DFT results

The band of the O-H stretch of weakly hydrogen-bonded OH bonded to Si (one mode per cell) at the reacting site before the step O-H* + O-Hf(NEtMe)3* → (O)2Hf(NEtMe)2* + HNEtMe (earlier: Hf(NEtMe)4 binds at O-H and loses NEtMe as HNEtMe) on amorphous SiO2 with 4.1 OH per nm² (1.5 nm² cell) was studied in DFT-PBEsol (remark: not checked against measurements; one small patch, and a learned potential made the glass; rough, from few k-points), where its in-plane IR intensity per cell (x + y) equals 320 km/mol.